Computed values

Crystal  Space group  Functional  Remark  Result
PtSe₂(0001) on MoO₃(100)  -  r2SCAN+rVV10  -  smallest cross-interface atomic separation 3.06 Å; potential step due to the interface dipole -1.73 eV
MoSe₂(0001) deposited on RbLuO₂(101̄4), fit 2  -  r2SCAN+rVV10 with HSE06 band edges  -  hole barrier from MoSe₂ into RbLuO₂ -0.105 eV; electron barrier from RbLuO₂ into MoSe₂ -3.87 eV
Mn₃Au in contact with a-SiO₂  -  r2SCAN with HSE06 band edges  a learned potential made the glass; doubtful  Schottky barrier height for holes 4.79 eV
TiSc₃N₄  Cmmm  DFT-r2SCAN  -  energy released on reaction with solid Cu 0.00 eV per Cu atom; first-stage gravimetric Cu uptake capacity 0.0 %
ZrO₂(1̄11) (baddeleyite structure)–W(110) interface  -  r2SCAN+rVV10 with HSE06 band edges  -  Schottky barrier height for electrons 1.49 eV
SrAs(101̄0) deposited on SrZnF₄(101)  -  r2SCAN+rVV10 with HSE06 band edges  -  hole barrier from SrAs into SrZnF₄ 5.68 eV; electron barrier from SrZnF₄ into SrAs -1.40 eV
1L-SnSb₂Te₄/1L-Sb₂Te₃  -  r2SCAN+rVV10 with HSE06 band edges  this method failed a lab check: barrier for holes  hole barrier from Sb₂Te₃ into SnSb₂Te₄ -0.155 eV
Al(100) on Bi₁₂SiO₂₀(100)  -  r2SCAN+rVV10  -  smallest cross-interface atomic separation 1.73 Å; potential step due to the interface dipole 0.645 eV